First-principles data

α-cristobalite SiO2(101) with 4.9 single silanols per nm², band of the Si-O stretch of O bonded to Hf and Si (one mode per cell) at the reacting site after the step O-H* + Hf(OMe)4 → O-Hf(OMe)3* + MeOH, 1.6 nm² cell
functional: DFT-PBEsol
remark: the product may have lower forms
avg. bond length (stretching bonds): 1.614 Å

bare (0001) surface of β-Si3N4, band of the C-H stretch of CH3 bonded to N (the 2nd highest in wavenumber of 3 such; one mode per cell) at the reacting site after the step Hf(NEtMe)4 → Hf(NEtMe)3* + NEtMe*, cell area 1.5 nm²
functional: DFT-PBEsol
remark: the product may have lower forms
avg. bond length (stretching bonds): 1.119 Å

(2×1)-reconstructed Si(100) surface with each dimer atom capped by a single H, band of the Si-H stretch of SiH bonded to three Si (3 modes per cell) at the reacting site before the step Si-H* + Si(nPr)Cl3 → Si-Si(nPr)Cl2* + HCl, cell area 1.2 nm²
functional: r2SCAN+rVV10
avg. bond length (stretching bonds): 1.493 Å
longitudinal interatomic force constant (Cartesian IFC) of the bond: 16.1 eV/Å²